Compound	System	Functional	Remark	Result
MFM capacitor at V = 0 (film: Pca21 ZrO2 (001), both electrodes: Mo (110))	8 cation planes thick, bcc Mo strained to fit the film, abrupt single-domain model, polarization counted from cubic fluorite, with 1/2 O removed and 1/2 F added for each outermost cation at its top interface, polarized away from the top interface, at the interface that the polarization points toward	r²SCAN+rVV10	not checked against measurements; the film reconstructed here	areal density of contacts from the film's O to the electrode's Mo 11.3 per nm²; shortest length of contacts from the film's O to the electrode's Mo 2.09 Å; mean length of contacts from the film's O to the electrode's Mo 2.16 Å; areal density of contacts from the film's Zr to the electrode's Mo 27.5 per nm²; shortest length of contacts from the film's Zr to the electrode's Mo 2.79 Å; mean length of contacts from the film's Zr to the electrode's Mo 3.23 Å
wurtzite ZnO(0001) film sandwiched between two Mo(110) electrodes under short-circuit boundary conditions	8 cation planes thick, bcc Mo strained to fit the film, single domain, at the interface that the polarization points toward	r²SCAN+rVV10	not checked against measurements; an interface reacted; the film reconstructed here	areal density of contacts from the film's O to the electrode's Mo 13.3 per nm²; shortest length of contacts from the film's O to the electrode's Mo 2.05 Å; mean length of contacts from the film's O to the electrode's Mo 2.12 Å; areal density of contacts from the film's Zn to the electrode's Mo 31.0 per nm²; shortest length of contacts from the film's Zn to the electrode's Mo 2.67 Å; mean length of contacts from the film's Zn to the electrode's Mo 2.89 Å